Pt3Mo (P6_3/mmc)
functional: DFT (r2SCAN)
elastic constant C33: 467.6 GPa
elastic constant C44: 84.28 GPa
Poisson's ratio (Hill average): 0.335
longitudinal speed of sound in a polycrystal: 4.796 km/s
transverse speed of sound in a polycrystal: 2.391 km/s
elastic Debye temperature: 322.1 K

ZnAuPd2 (P4/mmm)
functional: DFT (r2SCAN)
elastic constant C33: 182.9 GPa
elastic constant C44: 81.31 GPa
Poisson's ratio (Hill average): 0.384
longitudinal speed of sound in a polycrystal: 4.085 km/s
transverse speed of sound in a polycrystal: 1.775 km/s
elastic Debye temperature: 240.7 K

ZrPt7Si2 (I4/mmm)
functional: DFT (PBEsol)
elastic constant C33: 375.7 GPa
elastic constant C44: 81.59 GPa
Poisson's ratio (Hill average): 0.330
longitudinal speed of sound in a polycrystal: 4.734 km/s
transverse speed of sound in a polycrystal: 2.385 km/s
elastic Debye temperature: 319.0 K

NbC (P-6m2)
functional: DFT (r2SCAN)
elastic constant C33: 715.6 GPa
elastic constant C44: 33.35 GPa
Poisson's ratio (Hill average): 0.347
measured: NbC (cubic, Fm-3m): Poisson's ratio 0.22 (293 K)